## CaPd₂As (Pnma, #62)
r²SCAN results
⟨q_Bader⟩(Ca): 1.41 e
⟨q_Bader⟩(Pd): -0.48 e
⟨q_Bader⟩(As): -0.44 e

## CsTlIn₂Br₈ (I4̄, #82)
r²SCAN+rVV10 results
⟨q_Bader⟩(Cs): 0.85 e
⟨q_Bader⟩(Tl): 0.75 e
⟨q_Bader⟩(In): 1.48 e
⟨q_Bader⟩(Br): -0.57 e

## PdPt2Zn (Cmmm)
r²SCAN results
⟨q_Bader⟩(Pd): 0.06 e
⟨q_Bader⟩(Pt): -0.38 e
⟨q_Bader⟩(Zn): 0.71 e

## Mg₁₆AuAl₁₂ (Cm, #8)
r²SCAN results
⟨q_Bader⟩(Mg): 1.40 e
⟨q_Bader⟩(Au): -3.07 e
⟨q_Bader⟩(Al): -1.62 e

## NiIrZnGa (F4̄3m, #216)
r²SCAN results
⟨q_Bader⟩(Ni): -0.02 e
⟨q_Bader⟩(Ir): -1.13 e
⟨q_Bader⟩(Zn): 0.50 e
⟨q_Bader⟩(Ga): 0.65 e

## Ti5GaSn3 (P63/mcm)
r²SCAN results
⟨q_Bader⟩(Ti): 1.08 e
⟨q_Bader⟩(Ga): -1.08 e
⟨q_Bader⟩(Sn): -1.44 e

## Pa₃Be₂Si₄ (C2/m, #12)
r²SCAN results
⟨q_Bader⟩(Pa): 1.46 e
⟨q_Bader⟩(Be): 1.10 e
⟨q_Bader⟩(Si): -1.65 e

## Er₂Au₅F₂₁ (P1̄, #2)
r²SCAN results
⟨q_Bader⟩(Er): 2.43 e
⟨q_Bader⟩(Au): 1.59 e
⟨q_Bader⟩(F): -0.61 e

## Ag₃UCl₈ (C222, #21)
r²SCAN+U results
⟨q_Bader⟩(Ag): 0.60 e
⟨q_Bader⟩(U): 2.52 e
⟨q_Bader⟩(Cl): -0.54 e

## Ti₇TaN₈ (Fm3̄m, #225)
r²SCAN results
⟨q_Bader⟩(Ti): 1.81 e
⟨q_Bader⟩(Ta): 2.15 e
⟨q_Bader⟩(N): -1.85 e

## Nb₂B (I4/mcm, #140)
r²SCAN results
⟨q_Bader⟩(Nb): 0.71 e
⟨q_Bader⟩(B): -1.42 e

## Ta₃O₂ (Aem2, #39)
r²SCAN results
⟨q_Bader⟩(Ta): 0.88 e
⟨q_Bader⟩(O): -1.32 e

## Hf₄Al₃C₆ (P6₃/mmc, #194)
r²SCAN results
⟨q_Bader⟩(Hf): 2.04 e
⟨q_Bader⟩(Al): 2.38 e
⟨q_Bader⟩(C): -2.55 e

## Sr₅ZnIn₂ (Pbam, #55)
r²SCAN results
⟨q_Bader⟩(Sr): 1.17 e
⟨q_Bader⟩(Zn): -1.78 e
⟨q_Bader⟩(In): -2.04 e

## Fe₄CoIr₅ (Pmmm, #47)
r²SCAN results
⟨q_Bader⟩(Fe): 0.79 e
⟨q_Bader⟩(Co): 0.51 e
⟨q_Bader⟩(Ir): -0.74 e

## Cs4CuP2Cl12 (C2/m)
r²SCAN+rVV10 results
⟨q_Bader⟩(Cs): 0.87 e
⟨q_Bader⟩(Cu): 0.97 e
⟨q_Bader⟩(P): 1.34 e
⟨q_Bader⟩(Cl): -0.60 e

## CaAg₂F₁₂ (P4̄m2, #115)
r²SCAN+rVV10 results
⟨q_Bader⟩(Ag): 1.98 e
⟨q_Bader⟩(Ca): 1.74 e
⟨q_Bader⟩(F): -0.48 e

## HfRu₂Al₁₀ (Cmcm, #63)
r²SCAN results
⟨q_Bader⟩(Hf): 1.38 e
⟨q_Bader⟩(Ru): -5.86 e
⟨q_Bader⟩(Al): 1.03 e

## La₂SiO₄(CN₂) (P2₁/c, #14)
r²SCAN results
⟨q_Bader⟩(La): 2.23 e
⟨q_Bader⟩(Si): 3.30 e
⟨q_Bader⟩(C): 1.73 e
⟨q_Bader⟩(O): -1.57 e
⟨q_Bader⟩(N): -1.60 e

## MgAg6Zn3 (P21/m)
r²SCAN results
⟨q_Bader⟩(Mg): 1.56 e
⟨q_Bader⟩(Ag): -0.41 e
⟨q_Bader⟩(Zn): 0.30 e

## Cs2(PF6)F2 (C2/m)
r²SCAN results
⟨q_Bader⟩(Cs): 0.96 e
⟨q_Bader⟩(P): 4.00 e
⟨q_Bader⟩(F): -0.74 e

## Ni₆Cu₅Al (Immm, #71)
r²SCAN results
⟨q_Bader⟩(Ni): -0.29 e
⟨q_Bader⟩(Cu): -0.05 e
⟨q_Bader⟩(Al): 2.01 e

## Na₂Tl₇ (P3̄1m, #162)
r²SCAN results
⟨q_Bader⟩(Na): 0.77 e
⟨q_Bader⟩(Tl): -0.22 e

## Ca3Ni2Zn9 (Immm)
r²SCAN results
⟨q_Bader⟩(Ca): 1.36 e
⟨q_Bader⟩(Ni): -0.50 e
⟨q_Bader⟩(Zn): -0.34 e